Calculated properties

When a (001)-oriented surface of manganese gallium selenide (space group P-42m) (terminated by a half-occupied layer of Mn over 2 Se, from the bulk band edges) is calculated with r2SCAN+rVV10, the electron affinity χ is 4.95 eV.

When a (51-1)-oriented surface of Ta10 W1 (space group C2/m) (terminated by Ta10 W1 over Ta10 W1) is calculated with r2SCAN meta-GGA, the surface formation energy is 2.65 J/m2.